Simulation summary

According to GGA-PBE, CaCu5 (P6/mmm) (+1% biaxial strain in the (11-20) plane, other dimensions held) has a theoretical E_gap of 0.0 eV.
According to r²SCAN, trigonal Ag2CuSn (P3m1) (under 5 GPa) has a mean density of states in a window of roughly ±0.2 eV centred on E_F of 0.302 states/eV per atom and a mean Fermi speed of 9.933 10⁵ m/s.
At the r²SCAN level, rhombohedral TiRuO3 (R3c) (under 2.5 GPa) shows a lattice constant a of 4.855 angstrom, a c lattice constant of 14.94 angstrom, a D_calc of 6.434 g cm⁻³, a ⟨d_NN⟩ of 1.958 angstrom, a minimum first-shell coordination distance d_min of Ti of 1.936 angstrom and a maximum first-shell bond length around titanium of 2.101 angstrom.
According to LDA, a sheet of WMo3O12 has an electron band mass of 0.30 m0.
Experimentally, CoNi (Fm-3m) has an ordered moment of 1.8 μB (for Co, neutron diffraction). At the GGA-PBEsol level, CoNi (R-3m) shows a mean density of states in a window of roughly ±0.2 eV centred on E_F of 1.069 states/eV per atom, a mean Fermi speed of 3.519 10⁵ m/s, a degree of spin polarisation around E_F of -71.64 % and a largest on-site spin moment of 1.730 μ_B.
At the GGA-PBE level, rhombohedral K3Au3Sb2 (R-3m) (remark: without LO-TO splitting) shows a highest optical phonon frequency at Γ of 180 cm^-1.
According to PET-OMat-S+D3(BJ) (machine-learned potential), orthorhombic TiSi2O6 (C222) (-2% uniaxial strain parallel to [100]) has a cell volume per atom of 16 Å^3/atom.
At the GGA-PBEsol level, hexagonal TaWNi6 (P-6m2) shows a cell volume per atom of 12 Å^3/atom.
At the MACE-MPA-0 (machine-learned potential) level, orthorhombic SrYIr4C4 (F222) shows a cell volume per atom of 14 Å^3/atom.
At the PET-OMAD-S (machine-learned potential) level, monoclinic Mo3Ti4N7 (C2/m) shows a frequency of the lowest Γ-point optical mode (negative values denote imaginary frequencies) of 120.4 cm^-1.
Experiment gives unstrained HfS2 (P-3m1) a band gap of 1.96 eV (indirect). At the GW (G0W0@PBE) level, CdI2-type hafnium(IV) sulfide ((0001)-plane biaxial strain: +0.5%) shows a theoretical E_gap of 1.8 eV.
According to GGA-PBEsol, tetragonal PbHfSb2S2 (P4mm) (remark: doubtful: it includes the strain energy of another functional's geometry) has an enthalpy of formation of -0.5 eV/atom.